Simulation summary

orthorhombic Co1 Ge4 Mn2 Ni1 Y2 (C222)
functional: HISS
remark: doubtful
volume: 17.6 Å³/atom

rhombohedral Al2 In3 N1 P4 (R3m)
functional: GGA-PBEsol
volume: 21.2 Å³/atom

tetragonal Mg2 Ti2 Zr1 (I4/mmm)
functional: GGA-PBEsol
volume: 19.8 Å³/atom

Zr6GaSi (P-6m2)
functional: N12
volume: 19.7 Å³/atom

rhombohedral As1 Ga7 P6 (R3m)
functional: GGA-PBEsol
volume: 20.5 Å³/atom

monoclinic ordered Sn0.25Si0.75O2 (C2/m)
functional: GGA-PBEsol
volume: 8.8 Å³/atom

trigonal Hf1 Pb1 Se3 Te1 (P3m1), +2.4% biaxial strain in the (0001) plane
functional: r2SCAN+rVV10
volume: 28.7 Å³/atom

rhombohedral Ba1 Hf1 P2 (R-3m)
functional: vdW-DF-C09
volume: 23.8 Å³/atom